- gas-phase dissociation ZrF2(NMe2)2⁻ → ZrF(NMe2)2 + F⁻: ωB97M-V//ωB97X-D3(BJ) (remark: not checked against measurements; the ion is at best metastable; a dipole-bound anion wouldn't show in this basis) dissociation energy at 0 K 3.38 eV
- gas-phase fragmentation of the rearranged BFI2⁺ cation to BFI⁺ and atomic iodine: ωB97M-V//ωB97X-D3(BJ) (remark: not checked against measurements) dissociation energy at 0 K 1.12 eV
- gas-phase dissociation GeH2Et⁺ → GeHEt⁺ + H: ωB97M-V//ωB97X-D3(BJ) (remark: not checked against measurements) dissociation energy at 0 K 3.35 eV
- the gas-phase dissociation Co(EtCp)H⁻ → Co(EtCp) + H⁻: ωB97M-V//ωB97X-D3(BJ) (remark: not checked against measurements) dissociation energy at 0 K 3.32 eV
- the gas-phase dissociation Ta(NMe2)2⁻ → Ta(NMe2) + NMe2⁻: ωB97M-V//ωB97X-D3(BJ) (remark: not checked against measurements) dissociation energy at 0 K 3.50 eV
- gas-phase dissociation HNEtMe⁺ → CH2NHMe⁺ + CH3, parent molecule: ethylmethylamine: ωB97M-V//ωB97X-D3(BJ) (remark: not checked against measurements) dissociation energy at 0 K 1.20 eV
- gas-phase dissociation CoMe⁻ → Co⁻ + CH3: ωB97M-V//ωB97X-D3(BJ) (remark: not checked against measurements; a ground state's spin is unsure) dissociation energy at 0 K 2.12 eV
- gas-phase dissociation MoO2HCl⁺ (rearranged) → Mo(O)HCl⁺ (rearranged) + O: ωB97M-V//ωB97X-D3(BJ) (remark: not checked against measurements; unsure, as CCSD(T) disagrees) dissociation energy at 0 K 5.76 eV
- gas-phase dissociation GaMe(NiPr2)⁺ → Ga(NiPr2)⁺ + CH3: ωB97M-V//ωB97X-D3(BJ) (remark: not checked against measurements) dissociation energy at 0 K 2.68 eV
- gas-phase dissociation TiCl4(NCMe)⁺ → TiCl4 + MeCN⁺, NCMe: acetonitrile: ωB97M-V//ωB97X-D3(BJ) (remark: not checked against measurements) dissociation energy at 0 K 2.72 eV
- gas-phase dissociation RuCp(CO)2⁻ → RuCp(CO)⁻ + CO: ωB97M-V//ωB97X-D3(BJ) (remark: not checked against measurements) dissociation energy at 0 K 2.75 eV
- the gas-phase dissociation SnHCl⁻ → SnH⁻ + Cl: ωB97M-V//ωB97X-D3(BJ) (remark: not checked against measurements) dissociation energy at 0 K 4.16 eV
- gas-phase dissociation Ti(NMe2)(OH)3⁺ → Ti(OH)3 + NMe2⁺: ωB97M-V//ωB97X-D3(BJ) (remark: not checked against measurements; a ground state's spin is unsure; the ion is taken intact, though it has a lower isomer) dissociation energy at 0 K 4.18 eV
- gas-phase dissociation GeHEt2⁺ → GeHEt + C2H5⁺: ωB97M-V//ωB97X-D3(BJ) (remark: not checked against measurements) dissociation energy at 0 K 3.39 eV
- gas-phase dissociation ZnCl(hfac)⁺ → ZnCl⁺ + hfac, hfac: hexafluoroacetylacetonato: ωB97M-V//ωB97X-D3(BJ) (remark: not checked against measurements) dissociation energy at 0 K 3.12 eV
- the gas-phase dissociation TaHF4⁻ → TaF4 + H⁻: ωB97M-V//ωB97X-D3(BJ) (remark: not checked against measurements) dissociation energy at 0 K 3.35 eV
- the gas-phase dissociation IrCl(PF3)⁺ → IrCl + PF3⁺: ωB97M-V//ωB97X-D3(BJ) (remark: not checked against measurements) dissociation energy at 0 K 4.81 eV
- gas-phase dissociation tBu-dad⁺ → (CH3)3CNCHCHN⁺ (as loosely held pieces) + tBu, parent molecule: 1,4-di-tert-butyl-1,4-diazabutadiene: ωB97M-V//ωB97X-D3(BJ) (remark: not checked against measurements; the ion is at best metastable) dissociation energy at 0 K 0.73 eV
- the gas-phase dissociation SnMeCl2⁻ → SnMeCl + Cl⁻: ωB97M-V//ωB97X-D3(BJ) (remark: not checked against measurements) dissociation energy at 0 K 2.06 eV
- gas-phase fragmentation of the rearranged CoH2⁺ cation to CoH⁺ and atomic hydrogen: ωB97M-V//ωB97X-D3(BJ) (remark: not checked against measurements) dissociation energy at 0 K 3.10 eV
- gas-phase dissociation AuMe3(PMe3)⁻ (in loosely held pieces) → AuMe2(PMe3)⁻ (as loosely held pieces) + CH3: ωB97M-V//ωB97X-D3(BJ) (remark: not checked against measurements; the ion is at best metastable; a dipole-bound anion wouldn't show in this basis) dissociation energy at 0 K 0.33 eV
- CF3CFC(O)CF(CF3)2⁺ (rearranged) + F dissociation channel of gas-phase C6F12O⁺, parent molecule: perfluoro(2-methyl-3-pentanone): ωB97M-V//ωB97X-D3(BJ) (remark: not checked against measurements) dissociation energy at 0 K 2.87 eV
- gas-phase dissociation InMeF(dmp)⁻ (rearranged) → InMeF + dmp⁻, dmp: 3-dimethylaminopropyl: ωB97M-V//ωB97X-D3(BJ) (remark: not checked against measurements; the ion is at best metastable; a dipole-bound anion wouldn't show in this basis) dissociation energy at 0 K 3.20 eV
- gas-phase dissociation SiMe(NMe2)3⁺ → Si(NMe2)3 + CH3⁺: ωB97M-V//ωB97X-D3(BJ) (remark: not checked against measurements) dissociation energy at 0 K 6.49 eV